Calculated properties

## tetragonal MgAg2GeO4 (I-4)
HISS results
remark: doubtful
m_h* (harmonic average over directions): 2.431 m_e

## orthorhombic LuNbO4 (Cmc21)
r²SCAN+rVV10 results
m_h* (harmonic average over directions): 1.845 m_e

## Cs4Ca4SbPAs2 (I4mm)
DFT (PBEsol) results
remark: doubtful
m_h* (harmonic average over directions): 1.120 m_e

## Na2HgGeSe4 (I-42m)
DFT (PBEsol) results
m_h* (harmonic average over directions): 0.806 m_e
modulus of rigidity (Hill average): 11.31 GPa
E_VRH: 29.95 GPa
elastic stiffness coefficient c11: 37.92 GPa
elastic stiffness coefficient c12: 25.93 GPa

## tetragonal CuInGa4S8 (P-42m)
r2SCAN meta-GGA results
remark: doubtful
m_h* (harmonic average over directions): 1.547 m_e

## monoclinic BaSr2La3N3O3 (Cm)
SOGGA11 results
remark: doubtful
m_h* (harmonic average over directions): 1.214 m_e

## trigonal Li3F2Cl (P-3m1)
r2SCAN meta-GGA results
remark: doubtful
m_h* (harmonic average over directions): 0.829 m_e

## monoclinic ordered AuInTe0.5Se1.5 (C2)
SCAN+rVV10 results
remark: doubtful
m_h* (harmonic average over directions): 0.765 m_e